Computed values

The point defect Ga_Zn in Zn2AlNO2 (Cmc21) (1 in every 12 substituted) was studied in HSE06 (remark: doubtful: it includes the strain energy of another functional's geometry), where its substitutional energy equals 0.99 eV. Within r2SCAN, Mn3RhN (P-4m2) is found to have a density of electronic states g(E) within roughly 0.4 eV on either side of the Fermi level of 0.434 states/eV per atom and a maximum local spin moment of 3.334 μB. Within LDA, L12 Fe3Ni is found to have a net magnetization of 1.89 μB per atom. Within r2SCAN+SOC, a TaNbW2(110) slab (P4/mmm) (6.8-Å-thick slab) is found to have a density of electronic states g(E) within roughly 0.2 eV on either side of the Fermi level of 0.910 states/eV per atom.